DFT results

According to DFT-r2SCAN, trigonal As2 Pb6 S11 (P-3, #147) has a crystal density of 4.95 g/cm³, a ΔE vs. competing phases of 131 meV atom⁻¹ and a crystal binding energy relative to isolated atoms of 3.24 eV per atom.

At the r2SCAN+D4 level, Hg5O4Cl2 (C2/m) shows a crystal density of 8.54 g/cm³. In experiments on Hg5O4Cl2 (pinchite, Ibam), the density is 9.26 g/cm³ (X-ray density).

At the DFT-r2SCAN level, LiFe6PdN2 (Cm) shows a crystal density of 7.13 g/cm³, a crystal binding energy relative to isolated atoms of 4.49 eV per atom and a DOS(E_F) of 0.445 per eV per atom.

According to r2SCAN+U, tetragonal Fe1 O6 Sb1 V1 (P42nm, #102) has a crystal density of 5.63 g/cm³ and a ΔE vs. competing phases of -3 meV atom⁻¹.

According to r2SCAN+rVV10, tetragonal Bi1 Cu1 Mo2 O8 (I-4, #82) has a crystal density of 6.66 g/cm³, a ΔE vs. competing phases of 34 meV atom⁻¹ and a crystal binding energy relative to isolated atoms of 5.22 eV per atom.

At the DFT-PBE level, SrTc2P2 (I4/mmm) shows a crystal density of 6.12 g/cm³, a ΔE vs. competing phases of -38 meV atom⁻¹, a crystal binding energy relative to isolated atoms of 5.23 eV per atom and a DOS(E_F) of 1.02 per eV per atom.

According to DFT-PBE, TaWB (Cmcm) has a crystal density of 16.02 g/cm³, a ΔE vs. competing phases of 16 meV atom⁻¹, a crystal binding energy relative to isolated atoms of 8.14 eV per atom and a DOS(E_F) of 0.31 per eV per atom.

According to DFT-r2SCAN, tetragonal H7 Li2 Mg2 Na1 (I4/mmm, #139) has a crystal density of 1.25 g/cm³ and a crystal binding energy relative to isolated atoms of 2.32 eV per atom.

At the DFT-r2SCAN level, orthorhombic Al1 Hf1 Pd1 (Pnma, #62) shows a crystal density of 9.96 g/cm³, a crystal binding energy relative to isolated atoms of 5.40 eV per atom and a DOS(E_F) of 0.56 per eV per atom.

According to r2SCAN+rVV10, tetragonal Br11 Cu4 Rb4 (P4/mmm, #123) has a crystal density of 4.60 g/cm³, a ΔE vs. competing phases of 3 meV atom⁻¹, a crystal binding energy relative to isolated atoms of 2.99 eV per atom and a DOS(E_F) of 0.20 per eV per atom.

At the DFT-r2SCAN level, cubic Co3 Fe11 Ir2 (Pm-3m, #221) shows a crystal density of 10.09 g/cm³, a ΔE vs. competing phases of 15 meV atom⁻¹, a crystal binding energy relative to isolated atoms of 5.14 eV per atom and a DOS(E_F) of 0.41 per eV per atom.

According to DFT-r2SCAN, NaLaTiReO6 (P21) has a crystal density of 6.85 g/cm³, a ΔE vs. competing phases of 39 meV atom⁻¹ and a crystal binding energy relative to isolated atoms of 6.20 eV per atom.